First-principles data

| formula | symmetry | system | functional | result |
|---|---|---|---|---|
| Pt2AgGa | P4/mmm | Ge substituting for Ga, 1 in 8 | r2SCAN | average DOS within approximately ±0.4 eV of the Fermi level 0.246 states/eV per atom |
| Co4MoNb | R-3m, No. 166 | neutral missing Mo atom, calculated in a cell of 36 atoms | HSE12s | average DOS within approximately ±0.4 eV of the Fermi level 0.414 states/eV per atom; spin polarization near the Fermi level 8.47 %; total spin moment per cell 51.74 μ_B; maximum spin magnetic moment on a single atom 2.300 μ_B |